Relaxed structures from a DFT study of Sn on Ti's site at the prismatic ⟨a⟩ edge dislocation in Ti (P63/mmc)

They can include metastable forms and reference structures, such as a clean host or a free molecule. Learned potentials proposed many of the starting structures, and made any amorphous part.

The defect in the dipole's cell (SnTi647), relaxed in PBEsol with the first 418 atoms held:
648
Lattice="39.0903 0 0 1.3669 30.2865 0 0 0 9.1859" pbc="T T T"
Ti 23.411 1.481 0.001
Ti 35.373 1.464 0.001
Ti 38.375 1.549 0.001
Ti 20.424 1.571 0.001
Ti 2.349 1.72 0.001
Ti 17.387 1.731 0.001
Ti 5.351 1.794 0.001
Ti 8.366 1.8 0.001
Ti 11.387 1.804 0.001
Ti 14.396 1.802 0.001
Ti 24.913 3.932 0.001
Ti 27.893 3.876 0.001
Ti 30.874 3.868 0.001
Ti 33.861 3.909 0.001
Ti 21.937 4.013 0.001
Ti 36.849 3.979 0.001
Ti 0.764 4.079 0.001
Ti 18.945 4.115 0.001
Ti 3.854 4.269 0.001
Ti 6.862 4.295 0.001
Ti 9.87 4.295 0.001
Ti 12.877 4.305 0.001
Ti 15.878 4.289 0.001
Ti 26.432 6.398 0.001
Ti 29.382 6.362 0.001
Ti 32.337 6.375 0.001
Ti 35.302 6.436 0.001
Ti 23.477 6.478 0.001
Ti 38.282 6.525 0.001
Ti 2.228 6.642 0.002
Ti 20.506 6.574 0.001
Ti 17.483 6.685 0.001
Ti 5.391 6.898 0.001
Ti 8.375 6.884 0.002
Ti 11.351 6.891 0.001
Ti 14.333 6.92 0.001
Ti 27.943 8.894 0.002
Ti 30.827 8.877 0.002
Ti 33.71 8.913 0.002
Ti 25.071 8.961 0.001
Ti 36.578 9 0.001
Ti 22.211 9.059 0.001
Ti 39.423 9.109 0.001
Ti 19.377 9.171 0.001
Ti 3.113 9.296 0.001
Ti 16.602 9.344 0.001
Ti 5.839 9.607 0.001
Ti 8.523 9.632 0
Ti 11.192 9.638 0.001
Ti 13.875 9.627 0
Ti 23.729 11.575 0.001
Ti 37.869 11.627 0.001
Ti 20.923 11.703 0.001
Ti 1.561 11.802 0.001
Ti 18.141 11.864 0.001
Ti 4.327 12.024 0.001
Ti 15.372 12.058 0
Ti 7.117 12.158 0
Ti 9.85 12.176 0
Ti 12.583 12.172 0
Ti 19.621 14.385 0.001
Ti 2.85 14.49 0
Ti 16.836 14.532 0
Ti 5.649 14.619 0
Ti 14.035 14.642 0
Ti 8.451 14.713 0
Ti 11.234 14.721 0
Ti 18.288 17.035 0.001
Ti 4.19 17.102 0
Ti 15.478 17.134 0
Ti 7.008 17.199 0
Ti 12.66 17.216 0
Ti 9.834 17.254 0
Ti 16.933 19.626 0.001
Ti 5.546 19.679 0
Ti 8.393 19.742 0
Ti 14.098 19.705 0
Ti 11.25 19.751 0
Ti 4.048 22.139 0
Ti 18.423 22.095 0.001
Ti 6.919 22.209 0
Ti 9.806 22.24 0
Ti 12.693 22.23 0
Ti 15.567 22.177 0
Ti 17.145 24.63 0.001
Ti 5.343 24.656 0.001
Ti 8.299 24.703 0.001
Ti 11.252 24.716 0.001
Ti 14.201 24.69 0
Ti 3.774 27.076 0.001
Ti 6.763 27.138 0.001
Ti 15.732 27.129 0.001
Ti 18.709 27.059 0.001
Ti 9.754 27.17 0.001
Ti 12.748 27.167 0.001
Ti 2.236 29.48 0.001
Ti 20.234 29.476 0.001
Ti 5.241 29.573 0.001
Ti 8.236 29.614 0.001
Ti 11.249 29.623 0.001
Ti 14.257 29.614 0.001
Ti 17.243 29.571 0.001
Ti 21.884 0.766 2.297
Ti 36.899 0.769 2.298
Ti 0.867 0.935 2.298
Ti 18.854 0.921 2.297
Ti 3.864 1.004 2.298
Ti 6.856 1.041 2.298
Ti 9.875 1.048 2.298
Ti 12.889 1.037 2.298
Ti 15.872 0.995 2.297
Ti 26.385 3.129 2.298
Ti 29.379 3.104 2.298
Ti 32.376 3.125 2.298
Ti 23.403 3.187 2.298
Ti 35.368 3.178 2.298
Ti 20.412 3.292 2.297
Ti 38.373 3.281 2.298
Ti 2.346 3.454 2.298
Ti 5.339 3.489 2.298
Ti 8.357 3.471 2.298
Ti 11.383 3.473 2.298
Ti 14.395 3.491 2.297
Ti 17.376 3.454 2.297
Ti 24.949 5.619 2.298
Ti 27.9 5.572 2.298
Ti 30.854 5.567 2.298
Ti 33.814 5.604 2.298
Ti 22 5.694 2.297
Ti 36.776 5.669 2.298
Ti 0.678 5.772 2.298
Ti 19.022 5.796 2.297
Ti 3.771 5.925 2.298
Ti 6.843 5.861 2.298
Ti 9.865 5.852 2.298
Ti 12.887 5.869 2.298
Ti 15.95 5.94 2.297
Ti 29.377 8.042 2.298
Ti 23.627 8.146 2.298
Ti 26.494 8.072 2.298
Ti 32.266 8.056 2.298
Ti 35.148 8.111 2.298
Ti 20.787 8.239 2.297
Ti 38.002 8.199 2.298
Ti 1.756 8.311 2.298
Ti 7.156 8.42 2.299
Ti 9.861 8.409 2.297
Ti 12.566 8.43 2.298
Ti 17.958 8.35 2.297
Ti 4.507 8.522 2.297
Ti 15.214 8.545 2.297
Ti 25.107 10.613 2.298
Ti 22.278 10.708 2.297
Ti 36.501 10.655 2.298
Ti 19.467 10.822 2.297
Ti 39.325 10.765 2.298
Ti 3.027 10.933 2.298
Ti 8.491 11.031 2.296
Ti 11.216 11.036 2.297
Ti 16.682 10.976 2.297
Ti 5.783 11.106 2.297
Ti 13.925 11.126 2.296
Ti 20.94 13.322 2.297
Ti 1.539 13.408 2.297
Ti 18.159 13.468 2.297
Ti 4.312 13.583 2.297
Ti 15.382 13.616 2.296
Ti 7.101 13.678 2.296
Ti 9.845 13.676 2.296
Ti 12.59 13.691 2.296
Ti 19.62 15.993 2.297
Ti 2.842 16.089 2.297
Ti 16.836 16.133 2.297
Ti 5.642 16.208 2.297
Ti 14.029 16.231 2.296
Ti 8.444 16.283 2.297
Ti 11.225 16.29 2.296
Ti 4.16 18.729 2.297
Ti 18.306 18.656 2.297
Ti 6.988 18.82 2.297
Ti 12.653 18.835 2.297
Ti 15.484 18.76 2.297
Ti 9.82 18.866 2.297
Ti 5.482 21.335 2.297
Ti 16.987 21.277 2.297
Ti 8.358 21.395 2.297
Ti 11.242 21.402 2.297
Ti 14.12 21.357 2.297
Ti 3.851 23.811 2.297
Ti 15.668 23.847 2.297
Ti 18.626 23.76 2.297
Ti 6.816 23.886 2.297
Ti 9.772 23.919 2.297
Ti 12.721 23.905 2.297
Ti 20.179 26.227 2.297
Ti 2.291 26.268 2.297
Ti 5.279 26.346 2.297
Ti 17.201 26.312 2.297
Ti 8.265 26.399 2.297
Ti 11.247 26.414 2.297
Ti 14.226 26.38 2.297
Ti 21.695 28.668 2.297
Ti 39.85 28.698 2.297
Ti 3.764 28.789 2.297
Ti 6.75 28.849 2.297
Ti 15.731 28.833 2.297
Ti 18.706 28.764 2.297
Ti 9.744 28.885 2.297
Ti 12.745 28.879 2.297
Ti 23.411 1.481 4.594
Ti 35.373 1.464 4.594
Ti 38.375 1.549 4.594
Ti 20.424 1.571 4.594
Ti 2.349 1.72 4.594
Ti 17.387 1.73 4.594
Ti 5.351 1.794 4.594
Ti 8.366 1.8 4.594
Ti 11.387 1.803 4.594
Ti 14.396 1.802 4.594
Ti 24.913 3.932 4.594
Ti 27.893 3.875 4.594
Ti 30.874 3.868 4.594
Ti 33.861 3.909 4.594
Ti 21.937 4.013 4.594
Ti 36.849 3.979 4.594
Ti 0.764 4.079 4.594
Ti 18.945 4.115 4.594
Ti 3.854 4.269 4.594
Ti 6.862 4.295 4.594
Ti 9.87 4.295 4.594
Ti 12.877 4.305 4.594
Ti 15.878 4.289 4.594
Ti 26.432 6.398 4.594
Ti 29.382 6.362 4.594
Ti 32.337 6.375 4.594
Ti 35.302 6.436 4.594
Ti 23.477 6.478 4.594
Ti 38.282 6.525 4.594
Ti 2.228 6.642 4.595
Ti 20.506 6.574 4.594
Ti 17.483 6.685 4.594
Ti 5.39 6.898 4.594
Ti 8.375 6.884 4.595
Ti 11.351 6.89 4.594
Ti 14.332 6.92 4.594
Ti 27.943 8.894 4.594
Ti 30.827 8.877 4.595
Ti 33.71 8.913 4.595
Ti 25.071 8.961 4.594
Ti 36.578 9 4.594
Ti 22.211 9.059 4.594
Ti 39.423 9.109 4.594
Ti 19.377 9.171 4.594
Ti 3.113 9.296 4.594
Ti 16.602 9.344 4.594
Ti 5.839 9.607 4.594
Ti 8.523 9.632 4.593
Ti 11.192 9.638 4.594
Ti 13.875 9.628 4.593
Ti 23.729 11.575 4.594
Ti 37.869 11.626 4.594
Ti 20.923 11.703 4.594
Ti 1.561 11.802 4.594
Ti 18.142 11.864 4.594
Ti 4.327 12.024 4.593
Ti 15.372 12.058 4.593
Ti 7.117 12.158 4.593
Ti 9.85 12.176 4.593
Ti 12.583 12.172 4.593
Ti 19.621 14.385 4.594
Ti 2.85 14.49 4.593
Ti 16.836 14.532 4.593
Ti 5.649 14.619 4.593
Ti 14.035 14.642 4.593
Ti 8.451 14.714 4.593
Ti 11.234 14.721 4.593
Ti 18.288 17.035 4.594
Ti 4.19 17.102 4.593
Ti 15.478 17.134 4.593
Ti 7.008 17.199 4.593
Ti 12.66 17.216 4.593
Ti 9.834 17.254 4.593
Ti 16.933 19.626 4.593
Ti 5.546 19.679 4.593
Ti 8.393 19.742 4.593
Ti 14.098 19.705 4.593
Ti 11.25 19.751 4.593
Ti 4.048 22.139 4.593
Ti 18.423 22.095 4.593
Ti 6.919 22.209 4.593
Ti 9.806 22.24 4.593
Ti 12.693 22.23 4.593
Ti 15.567 22.177 4.593
Ti 17.145 24.63 4.593
Ti 5.343 24.656 4.594
Ti 8.299 24.703 4.593
Ti 11.252 24.716 4.593
Ti 14.201 24.69 4.593
Ti 3.774 27.076 4.594
Ti 6.763 27.138 4.594
Ti 15.732 27.129 4.594
Ti 18.709 27.059 4.594
Ti 9.754 27.17 4.594
Ti 12.748 27.167 4.594
Ti 2.236 29.48 4.594
Ti 20.234 29.476 4.594
Ti 5.241 29.573 4.594
Ti 8.236 29.614 4.594
Ti 11.249 29.623 4.594
Ti 14.257 29.615 4.594
Ti 17.243 29.571 4.594
Ti 21.884 0.766 6.89
Ti 36.899 0.769 6.89
Ti 0.867 0.935 6.891
Ti 18.854 0.92 6.89
Ti 3.864 1.004 6.89
Ti 6.856 1.041 6.891
Ti 9.875 1.048 6.891
Ti 12.889 1.037 6.89
Ti 15.872 0.995 6.89
Ti 26.385 3.129 6.891
Ti 29.379 3.104 6.891
Ti 32.376 3.125 6.891
Ti 23.403 3.187 6.89
Ti 35.368 3.178 6.891
Ti 20.412 3.292 6.89
Ti 38.373 3.281 6.891
Ti 2.346 3.454 6.891
Ti 5.339 3.489 6.891
Ti 8.357 3.471 6.891
Ti 11.383 3.473 6.891
Ti 14.395 3.491 6.89
Ti 17.376 3.454 6.89
Ti 24.949 5.619 6.891
Ti 27.901 5.572 6.891
Ti 30.854 5.567 6.891
Ti 33.814 5.604 6.891
Ti 22 5.694 6.89
Ti 36.776 5.669 6.891
Ti 0.678 5.773 6.891
Ti 19.022 5.796 6.89
Ti 3.771 5.925 6.891
Ti 6.843 5.861 6.89
Ti 9.865 5.852 6.891
Ti 12.887 5.869 6.891
Ti 15.95 5.94 6.89
Ti 29.377 8.042 6.891
Ti 23.627 8.146 6.891
Ti 26.494 8.072 6.891
Ti 32.266 8.056 6.891
Ti 35.148 8.111 6.891
Ti 20.787 8.239 6.89
Ti 38.002 8.199 6.891
Ti 1.756 8.311 6.891
Ti 7.156 8.42 6.893
Ti 9.861 8.409 6.89
Ti 12.566 8.43 6.89
Ti 17.958 8.35 6.89
Ti 4.507 8.522 6.89
Ti 15.214 8.545 6.89
Ti 25.107 10.613 6.891
Ti 22.278 10.708 6.89
Ti 36.501 10.655 6.891
Ti 19.467 10.822 6.89
Ti 39.325 10.765 6.891
Ti 3.027 10.933 6.891
Ti 8.491 11.031 6.889
Ti 11.216 11.037 6.89
Ti 16.682 10.977 6.89
Ti 5.783 11.106 6.89
Ti 13.925 11.126 6.889
Ti 20.94 13.322 6.89
Ti 1.539 13.408 6.89
Ti 18.159 13.468 6.89
Ti 4.312 13.583 6.89
Ti 15.382 13.616 6.889
Ti 7.101 13.678 6.889
Ti 9.845 13.676 6.89
Ti 12.59 13.691 6.889
Ti 19.62 15.993 6.89
Ti 2.842 16.089 6.89
Ti 16.835 16.133 6.89
Ti 5.642 16.209 6.89
Ti 14.029 16.231 6.89
Ti 8.444 16.283 6.89
Ti 11.226 16.29 6.89
Ti 4.16 18.729 6.89
Ti 18.306 18.656 6.89
Ti 6.988 18.82 6.89
Ti 12.653 18.835 6.89
Ti 15.484 18.76 6.89
Ti 9.82 18.866 6.89
Ti 5.482 21.335 6.89
Ti 16.987 21.277 6.89
Ti 8.358 21.395 6.89
Ti 11.242 21.402 6.89
Ti 14.12 21.357 6.89
Ti 3.851 23.811 6.89
Ti 15.668 23.847 6.89
Ti 18.626 23.76 6.89
Ti 6.816 23.886 6.89
Ti 9.772 23.919 6.89
Ti 12.721 23.905 6.89
Ti 20.179 26.227 6.89
Ti 2.291 26.268 6.89
Ti 5.279 26.346 6.89
Ti 17.201 26.312 6.89
Ti 8.265 26.399 6.89
Ti 11.247 26.414 6.89
Ti 14.226 26.38 6.89
Ti 21.695 28.668 6.89
Ti 39.85 28.698 6.89
Ti 3.764 28.789 6.89
Ti 6.75 28.849 6.89
Ti 15.731 28.832 6.89
Ti 18.706 28.764 6.89
Ti 9.744 28.885 6.89
Ti 12.745 28.879 6.89
Ti 26.393 1.416 0.001
Ti 29.386 1.382 0.002
Ti 32.383 1.407 0.001
Ti 29.386 11.42 0.002
Ti 32.225 11.43 0.002
Ti 26.555 11.478 0.002
Ti 35.054 11.507 0.002
Ti 27.994 14.012 0
Ti 30.789 13.969 0.003
Ti 33.585 14.031 0
Ti 25.183 14.091 0.003
Ti 36.392 14.132 0.003
Ti 22.4 14.229 0.001
Ti 39.162 14.312 0.001
Ti 29.408 16.565 0.008
Ti 32.146 16.57 0.008
Ti 23.855 16.756 -0.001
Ti 21.08 16.904 0.001
Ti 1.384 16.986 0.001
Ti 25.32 19.261 0.002
Ti 36.217 19.306 0.001
Ti 22.551 19.406 0.003
Ti 19.753 19.526 0.001
Ti 38.994 19.47 0.002
Ti 2.715 19.585 0
Ti 26.786 21.749 0.017
Ti 34.73 21.757 0.017
Ti 24.055 21.888 0.001
Ti 37.472 21.935 0.001
Ti 1.205 22.045 0
Ti 21.252 21.999 0
Ti 29.235 24.401 0.01
Ti 32.302 24.405 0.01
Ti 23.077 24.455 0.004
Ti 38.483 24.484 0.004
Ti 2.383 24.582 0.001
Ti 20.094 24.551 0.001
Ti 24.727 26.802 0
Ti 27.72 26.78 0.001
Ti 30.762 26.778 0.003
Ti 33.809 26.78 0.001
Ti 36.808 26.805 0
Ti 21.698 26.95 0.001
Ti 39.862 26.969 0.001
Ti 29.245 29.216 0.002
Ti 32.27 29.213 0.002
Ti 23.259 29.326 0.001
Ti 26.243 29.26 0
Ti 35.278 29.256 0
Ti 38.275 29.319 0.001
Ti 24.875 0.688 2.297
Ti 27.874 0.655 2.298
Ti 30.893 0.655 2.298
Ti 33.897 0.69 2.298
Ti 27.949 10.549 2.298
Ti 30.805 10.537 2.298
Ti 33.66 10.572 2.298
Ti 29.372 13.047 2.298
Ti 26.553 13.105 2.298
Ti 32.211 13.059 2.298
Ti 35.031 13.137 2.298
Ti 23.735 13.192 2.297
Ti 37.848 13.242 2.298
Ti 27.974 15.595 2.297
Ti 30.781 15.555 2.297
Ti 33.591 15.619 2.297
Ti 25.173 15.688 2.297
Ti 36.392 15.731 2.297
Ti 22.393 15.833 2.297
Ti 39.165 15.91 2.297
Ti 26.619 18.144 2.297
Ti 29.388 18.107 2.297
Ti 32.156 18.115 2.297
Ti 34.931 18.179 2.297
Ti 23.864 18.344 2.297
Ti 37.681 18.413 2.297
Ti 21.098 18.516 2.297
Ti 1.357 18.601 2.297
Ti 28.082 20.616 2.297
Ti 33.443 20.635 2.297
Sn 30.762 20.761 2.296
Ti 25.4 20.867 2.297
Ti 36.127 20.928 2.297
Ti 22.652 21.049 2.297
Ti 38.881 21.119 2.297
Ti 2.622 21.237 2.297
Ti 19.838 21.171 2.297
Ti 27.698 23.387 2.298
Ti 33.841 23.401 2.297
Ti 30.771 23.514 2.297
Ti 24.65 23.562 2.298
Ti 36.908 23.611 2.297
Ti 21.604 23.66 2.297
Ti 39.959 23.714 2.297
Ti 26.228 25.985 2.297
Ti 29.229 26.002 2.298
Ti 32.295 26.009 2.298
Ti 35.3 26.001 2.297
Ti 23.171 26.128 2.297
Ti 38.378 26.17 2.297
Ti 24.729 28.524 2.297
Ti 27.723 28.477 2.297
Ti 30.755 28.477 2.297
Ti 33.791 28.483 2.297
Ti 36.792 28.537 2.297
Ti 26.392 1.416 4.595
Ti 29.387 1.382 4.594
Ti 32.383 1.407 4.594
Ti 29.386 11.42 4.593
Ti 32.225 11.43 4.593
Ti 26.555 11.478 4.594
Ti 35.054 11.507 4.594
Ti 27.994 14.012 4.595
Ti 30.789 13.969 4.592
Ti 33.585 14.031 4.595
Ti 25.183 14.091 4.592
Ti 36.392 14.132 4.592
Ti 22.4 14.229 4.594
Ti 39.162 14.312 4.594
Ti 26.616 16.6 4.596
Ti 29.408 16.565 4.586
Ti 32.146 16.57 4.586
Ti 34.94 16.629 4.596
Ti 23.855 16.756 4.596
Ti 37.696 16.819 4.596
Ti 21.08 16.904 4.594
Ti 1.384 16.986 4.594
Ti 28.024 19.093 4.615
Ti 33.512 19.101 4.614
Ti 30.769 19.198 4.61
Ti 25.321 19.261 4.593
Ti 36.217 19.306 4.593
Ti 22.551 19.406 4.592
Ti 19.753 19.526 4.594
Ti 38.994 19.47 4.591
Ti 2.715 19.585 4.594
Ti 26.786 21.749 4.575
Ti 34.73 21.758 4.578
Ti 24.055 21.888 4.593
Ti 37.472 21.934 4.593
Ti 1.205 22.046 4.594
Ti 21.252 21.999 4.594
Ti 26.17 24.35 4.603
Ti 29.235 24.4 4.585
Ti 32.301 24.404 4.585
Ti 35.378 24.355 4.604
Ti 23.076 24.456 4.591
Ti 38.483 24.484 4.591
Ti 2.383 24.582 4.593
Ti 20.094 24.551 4.594
Ti 24.726 26.802 4.595
Ti 27.719 26.78 4.594
Ti 30.762 26.778 4.592
Ti 33.808 26.78 4.595
Ti 36.807 26.805 4.595
Ti 21.698 26.95 4.594
Ti 39.862 26.969 4.594
Ti 29.245 29.215 4.593
Ti 32.27 29.213 4.593
Ti 23.259 29.326 4.594
Ti 26.243 29.26 4.595
Ti 35.278 29.256 4.595
Ti 38.275 29.319 4.594
Ti 29.395 21.851 4.698
Ti 32.125 21.857 4.7
Ti 24.875 0.688 6.891
Ti 27.875 0.652 6.891
Ti 30.892 0.652 6.891
Ti 33.896 0.69 6.891
Ti 27.949 10.547 6.891
Ti 30.805 10.533 6.891
Ti 33.661 10.571 6.891
Ti 29.374 13.038 6.891
Ti 26.55 13.104 6.891
Ti 32.21 13.05 6.891
Ti 35.034 13.136 6.891
Ti 23.736 13.192 6.89
Ti 37.847 13.242 6.89
Ti 30.781 15.532 6.89
Ti 27.985 15.592 6.89
Ti 33.58 15.615 6.891
Ti 25.174 15.678 6.89
Ti 36.391 15.72 6.89
Ti 22.391 15.832 6.89
Ti 39.166 15.909 6.89
Ti 26.612 18.145 6.89
Ti 29.41 18.065 6.89
Ti 32.135 18.072 6.89
Ti 34.938 18.178 6.89
Ti 23.862 18.349 6.89
Ti 37.683 18.417 6.89
Ti 21.1 18.518 6.89
Ti 1.355 18.602 6.89
Ti 28.082 20.604 6.89
Ti 30.762 20.633 6.89
Ti 33.443 20.618 6.89
Ti 25.407 20.865 6.89
Ti 36.119 20.926 6.89
Ti 22.653 21.046 6.89
Ti 38.881 21.114 6.89
Ti 2.622 21.238 6.89
Ti 19.838 21.173 6.89
Ti 27.782 23.329 6.891
Ti 33.752 23.342 6.89
Ti 30.767 23.418 6.891
Ti 24.618 23.551 6.891
Ti 36.94 23.601 6.89
Ti 21.605 23.663 6.89
Ti 39.958 23.717 6.89
Ti 26.232 25.986 6.891
Ti 29.236 25.98 6.89
Ti 32.286 25.985 6.89
Ti 35.294 26.002 6.89
Ti 23.172 26.123 6.89
Ti 38.377 26.165 6.89
Ti 24.728 28.522 6.89
Ti 27.727 28.473 6.89
Ti 30.755 28.468 6.89
Ti 33.785 28.478 6.89
Ti 36.793 28.536 6.89
Ti 29.394 21.851 9.081
Ti 32.125 21.857 9.08
Ti 26.616 16.6 9.185
Ti 34.94 16.628 9.184
Ti 37.696 16.819 9.184
Ti 28.024 19.093 9.166
Ti 33.512 19.101 9.166
Ti 30.77 19.197 9.169
Ti 26.17 24.35 9.178
Ti 35.379 24.355 9.177
